Computed values

Compound	Symmetry	Case	Functional	Remark	Substitution energy [eV]
Cd₄MgS₂Se₃	No. 8	Zn at the Cd position (Zn_Cd) (site 2 of 4), 1 in 12	optB88-vdW	doubtful: it includes the strain energy of another functional's geometry	-0.15
WTaSi₄	No. 12	Sb at the Si position (Sb_Si) (next to 5 Si, 4 Ta and 1 W), 1 in 24	PET-OMAD-S (machine-learned potential)	-	1.78
BaBi2F12	P-1	O substituting for F (site 4 of 6), 1 in 24	rVV10	-	3.14
HgZn2Te3	Pm	Sb substituting for Zn (site 4 of 4), 1 in 8	DFT (LDA)	doubtful: it includes the strain energy of another functional's geometry	2.36
magnesium heptaboride	No. 12	Cd at the B position (Cd_B) (site 2 of 5), 1 in 56	r²SCAN+SOC	-	6.67
trimagnesium dinitride	No. 206	Cr at the Mg position (Cr_Mg), 1 in 24	DFT-PBEsol	-	2.23
orthorhombic VYO₃	-	Se at the O position (Se_O) (5-fold site), 1 in 24	DFT-r2SCAN	-	5.84
rock-salt plutonium phosphide	-	Te at the P position (Te_P), 1 in 16	PET-OMat-S (machine-learned potential)	-	0.60
β-nickel monoaluminide	-	Pt at the Al position (Pt_Al), 1 in 16	AM05	doubtful: it includes the strain energy of another functional's geometry	0.57
NiB₂SiO₆	No. 148	Fe at the Ni position (Fe_Ni), 1 in 7	GAM	doubtful: it includes the strain energy of another functional's geometry	-0.82
D019 Ir₃W	-	Ti at the Ir position (Ti_Ir), 1 in 18	DFT-HSE06	-	-0.50
Al4B2As3Sb3	Cm	Bi substituting for Sb (site 2 of 3), 1 in 9	r²SCAN+D3(BJ)-ATM	-	0.79
AlGaP₂	No. 5	In at the Al position (In_Al) (site 2 of 3), 1 in 9	DFT (LDA)	doubtful: it includes the strain energy of another functional's geometry	0.98
stannite ZnCu₂SiTe₄	No. 121	Ag at the Cu position (Ag_Cu), 1 in 8	DFT-PBEsol	-	0.20
NiB₄	No. 166	P at the B position (P_B) (7-fold site), 1 in 52	DFT-PBEsol	-	1.71
ZrHf₂SiC₄	No. 156	In at the Si position (In_Si), 1 in 4	PET-OMat-S+D3(BJ) (machine-learned potential)	-	1.07
Zr₃GeO₈	No. 121	Ti at the Zr position (Ti_Zr) (4-fold site), 1 in 6	DFT-HSE06	doubtful: it includes the strain energy of another functional's geometry	1.47
In₂Ni₆C	No. 123	N at the C position (N_C), 1 in 4	PET-OMat-S (machine-learned potential)	-	-0.11
chalcopyrite CdGeAs2	I-42d	Bi substituting for Ge, 1 in 10	DFT-r2SCAN	-	1.24
InPt₂Ba	No. 194	Sr at the Ba position (Sr_Ba), 1 in 8	DFT-PBEsol	-	0.05
Al₄Ga₃P₇	No. 44	Sn at the Al position (Sn_Al) (site 1 of 2), 1 in 8	DFT-PBEsol	-	1.95
AlSc₄YN₆	No. 8	Se at the N position (Se_N) (next to 1 Al, 3 Sc and 2 Y), 1 in 12	WC	doubtful: it includes the strain energy of another functional's geometry	3.62
Al6P2As3Sb	Pm	Si substituting for P (site 2 of 2), 1 in 8	DFT-r2SCAN	-	2.56
Sc3RhAl3Si2	P-62m	Cd substituting for Al, 1 in 9	DFT-r2SCAN	-	0.91
RhTiAs	No. 62	Sc at the Ti position (Sc_Ti), 1 in 8	PET-OMat-S (machine-learned potential)	-	-0.73
AuLaBaTe₃	No. 63	Mn at the Au position (Mn_Au), 1 in 6	r²SCAN+rVV10	doubtful: it includes the strain energy of another functional's geometry	0.09
GaScMg	No. 157	Cd at the Ga position (Cd_Ga) (next to 6 Mg and 3 Sc), 1 in 9	MACE-MPA-0 (machine-learned potential)	-	0.73
Al₆PtSr	No. 123	Ag at the Pt position (Ag_Pt), 1 in 4	SG4	-	2.50
cubic zirconium monocarbide	-	Pb at the Zr position (Pb_Zr), 1 in 16	r²SCAN+SOC	-	7.95
Al₂In₅P₇	No. 1	Si at the In position (Si_In) (site 2 of 5), 1 in 10	DFT (LDA)	doubtful: it includes the strain energy of another functional's geometry	0.89
HPb₂PF₁₀	No. 2	Sb at the Pb position (Sb_Pb), 1 in 4	rVV10	-	2.69
NbVO5	Pnma	C substituting for O (site 3 of 4), 1 in 20	r²SCAN+rVV10	doubtful: it includes the strain energy of another functional's geometry	7.88